Crystal & Space group & System & Theory & Remark & Result \\
\hline
InAu2Sb & R-3m & +1.6% uniaxial strain along [1-100] & HSEsol & - & density of states within about 0.2 eV of the Fermi level 0.375 states/eV per atom; mean Fermi velocity 12.51 10⁵ m/s; energy relative to the unstrained cell -0.733 meV/atom; uniaxial stress, positive in tension -0.382 GPa \\
Hg$_{4}$CdSe$_{2}$Te$_{3}$ & Imm2 & - & Stillinger-Weber (force field) & without LO-TO splitting & highest zone-center phonon 229 cm⁻¹ \\
SrCuAgTe$_{2}$ & I$\bar{4}$m2 & - & optPBE-vdW & - & volume 26.9 Å³ per atom \\
ZrRuPdGa & I$\bar{4}$m2 & - & HSE06 & - & formation energy -0.81 eV per atom \\
rhombohedral BiAlO$_{3}$ & - & +0.8% biaxial strain parallel to (11$\bar{2}$0) & PBEsol & without LO-TO splitting & highest zone-center phonon 710 cm⁻¹ \\
AgCuSc$_{2}$Se$_{4}$ & I$\bar{4}$2m & ε_[001] = -0.75%, uniaxial & HSE06 & - & theoretical smallest direct gap 2.359 eV \\
CsK$_{2}$Br$_{3}$ & Immm & - & r2SCAN & - & volume 40.6 Å³ per atom \\
Zr$_{3}$S$_{4}$Te$_{2}$ & P$\bar{3}$m1 & - & LDA & - & volume 23.4 Å³ per atom \\